Computed values

Within r²SCAN+rVV10, the band of the twist of CH2 bonded to C and N (mixed with the wag of CH2 bonded to C and N; one mode per cell) at the reacting site after the step O-H* + (O)2Hf(NEtMe)2* → (O)3Hf(NEtMe)* + HNEtMe (earlier: Hf(NEtMe)4 binds at O-H and loses NEtMe as HNEtMe, then the grafted group loses NEtMe as HNEtMe to another O-H) on a-SiO$_{2}$ (4.1 OH/nm²) (1.5 nm² surface cell) (remark: one small patch, and a learned potential made the glass; the product may have lower forms) is found to have a band composition (share of the assigned motion) of 41 %.
The band of the bend of CH bonded to two C and Hf (mixed with the C-C stretch of CH bonded to two C and Hf; the 3rd highest in wavenumber of 6 such; 4 modes per cell) at the reacting site after the step O-H* + HfCp2Cl2 → O-Hf(C5H5)2Cl* + HCl on HfO$_{2}$($\bar{1}$11) (monoclinic, hydroxylated, terminal OH 2.3/nm², bridging OH 2.3/nm²) (1.3 nm² surface cell) was studied in r²SCAN+rVV10 (remark: the product may have lower forms), where its band composition (share of the assigned motion) equals 79 %.